r2SCAN gives Li8Ca in I4/mmm a formation enthalpy of 0.02 eV/atom.
r2SCAN gives Ba2ZrSe2S2 in I4/mmm, No. 139 an atomic volume of 30.4 Å^3/atom.
r²SCAN+D4 gives Li3Ag14HBr18 in P31m, No. 157 a density of 4.97 g/cm³ and an energy relative to competing phases of 73 meV per atom.
HSE06 predicts that NaLi2NbSi4O12 in C2, No. 5 has a calculated E_gap of 6.05 eV.
r²SCAN+rVV10 predicts that Hg2HfBr6 in P-1, No. 2 has a B_0 of 18 GPa.
r2SCAN predicts that CeHf7O16 in P1, No. 1 (remark: without LO-TO splitting) has a highest-frequency Γ mode without LO–TO splitting of 729 cm-1.
r2SCAN gives a (001) slab of zirconium digermanide (ZrGe2) in Cmcm, No. 63 a surface energy of 1.21 J m-2.
HSE06+D3 predicts that phosphorus trioxide (P2O3) in P-1, No. 2 has a calculated minimum direct band gap of 1.86 eV, a density of 2.64 g/cm³ and an energy relative to competing phases of 45 meV per atom. Experiment gives P2O3 (monoclinic, P21/m) a density of 2.135 g/cm³.
r2SCAN predicts that NaLaMgTeO6 in P21, No. 4 has an atomic volume of 12.1 Å^3/atom.
r²SCANh predicts that Y8AgIn7O24 in P-1, No. 2 has a calculated E_g (with SOC) of 1.53 eV and an energy relative to competing phases of 64 meV per atom.
r2SCAN gives Ca8As2S5 in I4/mmm, No. 139 a density of 2.68 g/cm³, an energy relative to competing phases of 128 meV per atom, an atomization energy per atom of 4.45 eV/atom and a N(E_F) of 0.04 per eV per atom.
r2SCAN predicts that the (212) surface of Nb5WOs2 in P-4m2 has a surface energy of 3.12 J m-2.
r²SCAN+rVV10, against HSE06's band edges predicts that P substituting for S (PS) in CdZnBe3S5 in P1, No. 1 has a deepest defect transition level, from the nearer of the VBM and CBM of 1.26 eV, an E_A − E_V of 1.26 eV, a defect capture barrier E_b (classical) of 4.02 eV and an acceptor-related emission peak energy of 2.70 eV.
r²SCAN+rVV10 predicts that Cs6Ag2Ta3Te12 in Fddd, No. 70 (no spin) has a formation enthalpy of -0.78 eV/atom.
r²SCAN+rVV10 predicts that K16Cd8Te15 in P1 has a density of 3.89 g/cm³, an energy relative to competing phases of 29 meV per atom and an atomization energy per atom of 2.60 eV/atom.
the study of doping limits (r²SCAN, against HSE06's band edges) gives tetragonal barium peroxide in I4/mmm, No. 139 a p-type Fermi level limit above E_v of 0.20 eV.
r²SCAN+rVV10 gives InGaAs2 in Pmn21, No. 31 a B_0 of 66 GPa.
r2SCAN gives a (0001) slab of Pt3Au in R3m, No. 160 (slab: large) a ΔE_H* (r2SCAN) of -0.48 eV, a ΔE_S* (r2SCAN) of -0.74 eV and a hydrogen adsorption energy minus sulfur adsorption energy with the r2SCAN meta-GGA functional of 0.26 eV.
r2SCAN predicts that interstitial He in CaTi2Ta4N10 in Cm (remark: in a cell of 34 atoms) has a binding energy of an extra helium atom to the host lattice of -0.50 eV and a lattice volume expansion due to a single helium interstitial of 0.9 Å3.
r2SCAN predicts that a (40-41) slab of Hf7Ta9N24 in R-3, No. 148 has a work function φ of 3.63 eV.
r²SCAN+rVV10 predicts that NaLi3Si4O10 in C2/m, No. 12 has a formation enthalpy of -2.81 eV/atom.
r²SCAN0 predicts that ScInF6 in R-3, No. 148 has a net magnetic moment μ of 0.00 Bohr magnetons per atom.
r2SCAN gives a (013) slab of YPd4Cu6Au2 in Immm, No. 71 a work function φ of 4.51 eV.
HSE06+D3 predicts that Sr5Bi2S8 in C2/m, No. 12 has a calculated E_gap of 2.86 eV.
r2SCAN gives CoPd in P-3m1, No. 164 an atomic volume of 13.1 Å^3/atom.
r²SCAN+rVV10 gives SmSe2S in Cmcm, No. 63 (remark: 4f moments left out) a net magnetic moment μ of 0.00 Bohr magnetons per atom.
r2SCAN predicts that the (311) surface of Zr3RuOs2B3 in Pmma has a surface energy of 2.73 J m-2.
r2SCAN predicts that a (10-11) slab of Ti4Ni3Pd9 in P-6m2, No. 187 (no spin) has a surface energy of 2.00 J m-2.
r2SCAN predicts that LaWN3 in R3c has a formation enthalpy of -1.22 eV/atom.
rev-vdW-DF2 predicts that indium oxychloride (InOCl) in Pmmn, No. 59 has an atomic volume of 19.8 Å^3/atom.
r2SCAN predicts that Li3Zn4VS8 in P-4, No. 81 has a shear modulus of 20 GPa and an E of 54 GPa.
HSE06 gives ternary skutterudite Rh2Ge3Se3 in R-3, No. 148 a calculated E_gap of 0.97 eV.